According to DD-PBE0 on HSE06 geometries, In-site Ag in bixbyite In$_2$O$_3$ in Ia$\bar{3}$ (charge +1, spin 1/2, on the In site with 6 O at a mean 2.18 Å, about Ci symmetry, nucleus: In with 6 O at 2.13 to 2.22 Å, 3.87 Å from the atom with the most spin, mean of 2 alike) (remark: the isotropic part lacks core polarization) has a ¹¹⁵In isotropic hyperfine constant of -54.2 MHz and an axial component of the ¹¹⁵In hyperfine tensor, (A∥ − a$_{iso}$)/2 of 2.20 MHz.
According to PBEsol on HSE06 geometries, P-site O complexed with P-site S in zinc-blende InP in F$\bar{4}$3m (charge +1, spin 1/2, about Cs symmetry, nucleus: In with 1 O at 2.30 Å and 3 P at 2.57 to 2.59 Å, 3.74 Å from the atom with the most spin, mean of 2 alike) (remark: this charge is never the stable one; the isotropic part lacks core polarization) has a ¹¹⁵In isotropic hyperfine constant of 524 MHz and an axial component of the ¹¹⁵In hyperfine tensor, (A∥ − a$_{iso}$)/2 of 20.6 MHz.